First-principles data

* amorphous In-Ga-Zn-O (In:Ga:Zn = 2:1:2), H atom (neighbours Ga at 1.66 Å (which has 3 O), Zn at 1.68 Å (3 O); nearest O at 2.79 and 2.80 Å) at an O vacancy holding one H (charge 0; as H on metal; the missing O was bonded to 1 In, 1 Ga and 1 Zn; nearest metals Ga at 1.8 Å, Zn at 1.9 Å, In at 2.7 Å, Zn at 3.0 Å and Zn at 3.3 Å): LAK on r2SCAN geometries (remark: not checked against measurements; a learned potential made the glass; it may ionize in a larger cell; this form is never the stable one in HSE06) ¹H isotropic hyperfine coupling constant 27.1 MHz, principal ¹H hyperfine coupling constant of least magnitude 23.4 MHz, intermediate-magnitude principal value of the ¹H hyperfine tensor 23.9 MHz, largest-magnitude principal value of the ¹H hyperfine tensor 33.9 MHz
* Si₂₇C₁₈O₄₅H₅₄ model of porous organosilicate glass (SiCOH) with two methyls for every three silicon atoms, one He atom, guest stationary in the most stable position of one cell, its centre 2.74 Å from the nearest atom of the empty glass, nearest guest–host pair He–H at 2.78 Å: r2SCAN+rVV10 (remark: the glass is a bond-switching model) harmonic wavenumber ν̃ of the highest-frequency guest mode in a rigid glass matrix 90 1/cm